Computed values

r2SCAN-D4//ωB97X-D3(BJ) gives gaseous TaO(OH)(OtBu)2 (name: bis(tert-butoxo)(hydroxo)oxotantalum) (remark: not checked against measurements; the ion is at best metastable) an adiabatic electron affinity (anion is a weakly bound complex of fragments) of 0.21 eV and a VDE (anion optimizes to a loose complex of fragments) of 3.48 eV. CCSD(T)//ωB97X-D3(BJ) predicts that gaseous AlMe2(NHtBu) (name: (tert-butylamido)dimethylaluminium) (remark: not checked against measurements; the ion is at best metastable) has an adiabatic electron affinity (AEA) of -0.19 eV and a first VDE of the corresponding monoanion of 0.48 eV. CCSD(T)//ωB97X-D3(BJ) gives gaseous WCp(CO) (name: carbonyl(cyclopentadienyl)tungsten) (remark: a ground state's spin is unsure; the ion may have a lower form) an adiabatic electron affinity (AEA) of 1.33 eV. r2SCAN-D4//ωB97X-D3(BJ) gives gaseous Ni(CO)3(PMe3) (name: tricarbonyl(trimethylphosphine)nickel) (remark: not checked against measurements; the double hybrid and the other functionals disagree; the ion is at best metastable; a dipole-bound anion wouldn't show in this basis) an adiabatic electron affinity (anion is a weakly bound complex of fragments) of 0.15 eV. r2SCAN-D4//ωB97X-D3(BJ) gives gaseous GaCl2(NiPr2) (name: dichloro(diisopropylamido)gallium) (remark: not checked against measurements) an adiabatic electron affinity (AEA) of 1.27 eV and a first VDE of the corresponding monoanion of 2.27 eV.